Compound & Case & Functional & Remark & Result \\
\hline
F_i near the a-HfO$_{2}$/a-InGa$_{3}$Zn$_{2}$O$_{8}$ interface & 0.1 Å into the amorphous HfO2 from interface 1, bonded to 1 Hf + 1 Zn at charge +1, bonded to 2 Hf + 1 Zn at charge -1 & HSE06 & one site in one model & total spin moment in charge state 0 1 μB; d(F–Zn), shortest bond of the F atom, q = 0 2.08 Å; IAO charge of the F atom, charge state 0 -0.64 e; highest Hirshfeld atomic spin density, on O, q = 0 0.79 μB \\
H_i near the a-SiO$_{2}$/a-InGaZnO$_{4}$ interface & 0.6 Å into the amorphous InGaZnO4 from interface 2, bonded to 1 O at charge +1, bonded to 1 O at charge -1 & HSE06 & one site in one model & total spin moment in charge state 0 1 μB; d(H–Zn), shortest bond of the H atom, q = 0 1.943 Å; IAO charge of the H atom, charge state 0 -0.06 e; highest Hirshfeld atomic spin density, on H, q = 0 0.50 μB \\